First-principles data

formula & space group & system & functional & result \\
\hline
trigonal BaPdTeO$_6$ & P312, No. 149 & $\mathrm{V_{Pd}}$ & HSE06 hybrid DFT & charge-state transition level (+/0) referenced to the VBM 0.35 eV; donor ionization energy (+/0) 2.96 eV; charge-state transition level (0/2-) referenced to the VBM 2.22 eV; charge-state transition level (0/2-) under the CBM 1.10 eV; charge-state transition level (2-/4-) referenced to the VBM 2.84 eV; charge-state transition level (2-/4-) under the CBM 0.48 eV \\
cubic La$_3$Cu$_3$Sb$_4$ (lanthanum copper antimonide) & I-43d, No. 220 & $\mathrm{Te_{Sb}}$, in the growth environment that most promotes this defect & r2SCAN with HSE06 band edges & ΔE$_f$(q = +1) with the Fermi energy at the VBM 0.27 eV; ΔE$_f$(q = 0) with the Fermi energy at the VBM 0.80 eV \\
triclinic Ca$_4$P$_6$O$_{19}$ & P-1, No. 2 & $\mathrm{C_{O}}$, 2i position, fractional coordinates 0.39, 0.73, 0.72 & r2SCAN with HSE06 band edges & number of singly occupied orbitals in the +2 charge state 0.00; number of singly occupied orbitals in the +1 charge state 1; number of singly occupied orbitals in the 0 charge state 2; number of singly occupied orbitals in the -1 charge state 1; number of singly occupied orbitals in the -2 charge state 0.00 \\
zinc-blende SiGe & F-43m & B on Ge's site next to Ga on Si's site, an ordered alloy & r2SCAN meta-GGA & E$_b$ (> 0 is attractive) for $\mathrm{B_{Ge}}^{-}$ + $\mathrm{Ga_{Si}}^{-}$ → ($\mathrm{B_{Ge}}$-$\mathrm{Ga_{Si}}$)$^{2-}$ -0.36 eV \\